wurtzite aluminium nitride, pair made of Mg replacing Al and B replacing Al, charge +1, spin 1, about Cs symmetry, nucleus: N with 3 Al at 1.89 to 1.92 Å, with the most spin | HSE06 | ¹⁴N HFC principal value A<sub>ii</sub> (lowest in magnitude) -5.84 MHz | ¹⁴N principal hyperfine coupling constant (middle by magnitude) -5.97 MHz | ¹⁴N hyperfine A-tensor eigenvalue with the largest absolute value 49.6 MHz | core-polarization contribution to the ¹⁴N isotropic hyperfine coupling constant -18.4 MHz